Calculated properties

| compound | space group | system | functional | result | measured |
|---|---|---|---|---|---|
| rhombohedral GeBiSbTe4 | No. 160 | - | rVV10 | lattice constant a 4.402 angstrom; unit cell dimension c 40.86 angstrom; crystallographic density Dx 6.639 g/cc; average distance from each atom to its closest neighbor 3.066 angstrom | - |
| orthorhombic TiSi2O6 | No. 21 | -2% equibiaxial strain in (001) | PBE | lattice constant a 5.075 angstrom; length of lattice vector b 9.303 angstrom; unit cell dimension c 5.999 angstrom; crystallographic density Dx 2.345 g/cc; average distance from each atom to its closest neighbor 1.645 angstrom; distance from titanium to the closest atom in its first coordination shell 1.809 angstrom | - |
| tetragonal Hf2VCo intermetallic | No. 123 | - | PBEsol | lattice constant a 3.139 angstrom; unit cell dimension c 6.468 angstrom; crystallographic density Dx 12.16 g/cc; average distance from each atom to its closest neighbor 2.725 angstrom | - |
| trigonal vanadium(IV) selenide | No. 164 | - | PBE+D3(BJ) | lattice constant a 3.295 angstrom; unit cell dimension c 5.986 angstrom; crystallographic density Dx 6.164 g/cc; average distance from each atom to its closest neighbor 2.469 angstrom | a = 3.36, c = 6.13 Å (CdI2 type (C6)) |